DFT results

- HfPdAgAl (F-43m), lattice parameters set to HfPdAgIn values: LDA density of states N(E) averaged over approximately E_F ± 0.2 eV 0.439 states/eV per atom, average Fermi velocity 5.177 10⁵ m/s
- CaCuO2 (P4/mmm), +2% biaxial strain in the (100) plane: r²SCAN density of states N(E) averaged over approximately E_F ± 0.2 eV 0.174 states/eV per atom, average Fermi velocity 6.805 10⁵ m/s, strain energy 6.551 meV atom⁻¹, average in-plane stress (σ_xx + σ_yy)/2 (tensile > 0) 4.308 GPa